{"formula": "hydrogenated amorphous silicon carbonitride (SiCN:H) with 39% H (modelled as Si36N22C28H54)", "case": "reaction Si-H + NH3 → Si-NH2 + H2 of one molecule with one Si-H bond, at one 1.49 Å bond picked for a low transition state, with the attacked Si bonded to 1 H, 1 N and 2 C, and the leaving H to 1 Si, at the transition state", "xc": "r2SCAN+rVV10", "remark": "the glass is a bond-switching model; the highest of 2 saddles", "imaginary wavenumber with the rest of the glass held still [cm-1]": 96, "distance from the attacked Si to the leaving H [Å]": 2.00, "distance from the attacked Si to the molecule's N [Å]": 1.90, "distance from the molecule's N to the transferred H [Å]": 1.02, "distance from the leaving H to the transferred H [Å]": 2.16}
{"formula": "borophosphosilicate glass with three B and two P to 14 Si (modelled as Si28B6P4O75)", "case": "reaction Si-O + H2 → Si-H + H-O of one molecule with one Si-O bond, at one 1.6 Å bond picked for a low transition state, with the attacked Si bonded to 4 O, and the leaving O to 2 Si at an angle of 149° to the bond, at the transition state", "xc": "r2SCAN+rVV10", "remark": "the glass is a bond-switching model; other bonds change too; a higher saddle may lie on the way", "imaginary wavenumber with the rest of the glass held still [cm-1]": 400, "distance from the attacked Si to the leaving O [Å]": 1.75, "distance from the attacked Si to the molecule's attacking H [Å]": 1.51, "distance from the molecule's attacking H to the transferred H [Å]": 1.44, "distance from the leaving O to the transferred H [Å]": 1.98}